Calculated properties

When a (001) slab of tetragonal Rb2CdCl2Br2 (space group I4/mmm) (t_film = 8.4 Å) is calculated with GGA-PBEsol, the calculated minimum direct band gap is 3.386 eV.